First-principles data

With RPBE, we obtain for the (010) GeN4Sn2 surface (No. 11) (d_slab = 5.0 Å) (remark: doubtful: it includes the strain energy of another functional's geometry) a surface energy of 1.3 J/m2.

With LDA, we obtain for the (11-20) CSi7 surface (No. 160) (d_slab = 9.1 Å) a work function of 5.0 eV.

With LDA, we obtain for the (0001) surface of corundum V2O3 (R-3c) (4.7 Å film) (remark: doubtful) a spin polarisation near the Fermi level of 37.87 %.

Calculations on Mn replacing Cu (Mn_Cu) in stannite-type Cu2GeSe4Zn (1/8 substitution) with PBE (remark: doubtful) yield a substitution energy of 0.2 eV.

With r2SCAN, we obtain for GaAlInH9 (P3m1) (remark: doubtful: it includes the strain energy of another functional's geometry) an energy of mixing from GaAl2H9 and GaIn2H9 in the P-3m1 structure of 10.81 meV/atom.

Calculations on Co2HfSi (No. 123) with PET-OMat-S (machine-learned potential) yield a formation energy of -0.5 eV/atom.

With PBEsol, we obtain for Ag replacing Ni (Ag_Ni) in B2 MnNi (1/16 substitution) a density of states within about 0.4 eV of the Fermi level of 0.783 states/eV per atom, a spin polarisation near the Fermi level of -43.68 %, a net spin moment of the cell of 68.17 μB and a largest spin moment on one atom of 3.340 μB.

Calculations on the (10-10) C2TaV surface (No. 166) (d_slab = 3.5 Å) with PBEsol yield a mean distance to the nearest neighbour of 2.033 Å, a distance between the film's outermost nuclei of 2.201 Å and a shortest distance between two atoms of 1.986 Å.